* h-boron nitride (space group P63/mmc), B–N defect pair (B(N)–N(B)), at the measured lattice, charge +1, spin 1/2, about Cs symmetry, nucleus: B with 3 N at 1.44 to 1.54 Å, 1.54 Å from the atom with the most spin: HSE06 (remark: in a test radical the isotropic part was over 25% off the all-electron value) isotropic ¹¹B hyperfine coupling a -12.3 MHz, axial ¹¹B hyperfine coupling b (A∥ = a + 2b) 1.76 MHz
* 4H-silicon carbide, B–Si defect pair (B(C)–Si(C)), 4H polytype, charge 0, spin 1/2, on the quasi-cubic site of C and the quasi-cubic site of C, about C1 symmetry, nucleus: B with 4 Si at 1.92 to 1.98 Å, part of the defect and with the most spin: r2SCAN on HSE06 geometries (remark: in a test radical the isotropic part was over 25% off the all-electron value) isotropic ¹¹B hyperfine coupling a 35.1 MHz, axial ¹¹B hyperfine coupling b (A∥ = a + 2b) 16.3 MHz
* gallium arsenide (GaAs), B–vacancy defect pair (B(Ga)–V(Ga)), charge -2, spin 1/2, about Cs symmetry, nucleus: B with 4 As at 2.13 to 2.16 Å, part of the defect, 2.13 Å from the atom with the most spin: PBEsol on HSE06 geometries isotropic ¹¹B hyperfine coupling a -4.12 MHz, axial ¹¹B hyperfine coupling b (A∥ = a + 2b) 0.96 MHz, quadrupole coupling eQVzz/h of ¹¹B 0.20 MHz, net spin on the atom (in its Voronoi cell) 0.015 electrons